At the GGA-PBEsol level, orthorhombic BeSiN2 [Pna21] (-2.4% uniaxial strain along [010]) shows a static permittivity of 8.6.